Formula  Space group  Theory  Volumetric mass density [g/cm³]  Energy relative to competing phases [meV per atom]  Cohesion energy [eV per atom]  DOS at E_F [per eV per atom]
BaHf₆N₉  No. 10  r2SCAN  9.74  123  6.85  0.38